First-principles data

formula & symmetry & case & theory & number of broken bonds per unit area [per nm²] & elastic stiffness C′_33 (x′_3 along the plane normal) [GPa] \\
\hline
C1 Si1 & P6₃mc & (112̄0) cleavage, 4H, initial layer spacing at the cut 1.54 Å, two (Si+C)-terminated surfaces & DFT (r2SCAN) & 14.9 & 528 \\
Pd1 Si1 & Pnma & (100) cleavage, isostructural with MnP, b axis shortest and c longest, split between layers 0.83 Å apart to give two silicon-terminated surfaces & DFT (r2SCAN) & 37.8 & 261 \\
MgAl2O4 & Fd-3m & cleavage on the (100) plane, spinel structure, cut between atomic planes 0.90 Å apart, with O outermost on one side and Mg on the other & DFT (r2SCAN) & 18.4 & 288 \\
TaN & P-62m & cleavage on the (11-20) plane, ε-phase structure, cut between atomic planes 1.58 Å apart, with N outermost on one side and Ta on the other & DFT (r2SCAN) & 19.1 & 564 \\